Calculated properties

HfV3Al2C2 [P3m1], Ti substituting for V (site 3 of 3), 1 in 12 | AM05 (remark: doubtful: it includes the strain energy of another functional's geometry) | ΔE_sub -0.37 eV
Cu2HgSiSe4 [Pmn21], Sn substituting for Si, 1 in 4 | SCAN+rVV10 (remark: doubtful: it includes the strain energy of another functional's geometry) | ΔE_sub 0.48 eV
Hf4Zr3Ti [Pmn21], Sc substituting for Zr (site 1 of 2), 1 in 12 | PET-MAD-S 1.6 (machine-learned potential) | ΔE_sub -0.02 eV
ordered LaAs0.8Sb0.2 [Immm, orthorhombic], tellurium on the arsenic site (site 1 of 2), 1/12 substitution | PET-OMat-S (machine-learned potential) | ΔE_sub -0.74 eV
CuNi6Ge [P-6m2, hexagonal], iron on the nickel site (site 1 of 2), 1/18 substitution | SevenNet-l3i5 (machine-learned potential) | ΔE_sub 0.24 eV
In3AgP2Se2 [P-4m2, tetragonal], silicon on the phosphorus site, 1/8 substitution | DFT (PBEsol) | ΔE_sub 1.34 eV
MoNb4Si3 [C2/c, monoclinic], tungsten on the molybdenum site, 1/4 substitution | DFT (r2SCAN) | ΔE_sub 0.25 eV
Ga5Pd [I4/mcm, tetragonal], nickel on the palladium site, 1/4 substitution | DFT (LDA) (remark: doubtful: it includes the strain energy of another functional's geometry) | ΔE_sub 0.45 eV
cadmium gallate (CdGa2O4) [P-42m, tetragonal], germanium on the gallium site, 1/8 substitution | hybrid DFT (HSE06) (remark: doubtful: it includes the strain energy of another functional's geometry) | ΔE_sub 1.48 eV
Ga3ZnAu4Y2 [C222, orthorhombic], nickel on the gold site (site 2 of 3), 1/12 substitution | PET-OMat-S (machine-learned potential) (remark: doubtful: it relaxed to a cell whose proportions differ from the given one's by over 8%) | ΔE_sub 0.10 eV
Ag2GeSbS4 [Pmn21, orthorhombic], nitrogen on the sulfur site (site 2 of 3), 1/16 substitution | DFT (r2SCAN) (remark: doubtful: the cells may differ in a second way, such as a distortion that only some of them made, so their differences needn't come from the stated change) | ΔE_sub 1.18 eV
Cd2Sn2P3Sb [C2], Se substituting for P (site 2 of 2), 1 in 12 | PET-MAD-S 1.6 (machine-learned potential) | ΔE_sub -0.52 eV